| Compound | Symmetry | Case | Theory | Remark | Sharvin conductance per width G_Sh/W at a Fermi-level offset of -0.2 eV [G₀/nm] | Sharvin conductance per width G_Sh/W at a Fermi-level offset of -0.1 eV [G₀/nm] | Sharvin conductance per width G_Sh/W at a Fermi-level offset of +0.1 eV [G₀/nm] | Sharvin conductance per width G_Sh/W at a Fermi-level offset of +0.2 eV [G₀/nm] |
|---|---|---|---|---|---|---|---|---|
| tantalum(III) nitride (TaN) | Fm3̄m | free-standing (111) slab, 1.91 nm thick,, 15 atomic layers, both faces Ta-terminated, 300 K, current along [1-21] | RPBE on rescaled r2SCAN geometries | not checked against measurements | 20.6 | 21.5 | 23.6 | 23.7 |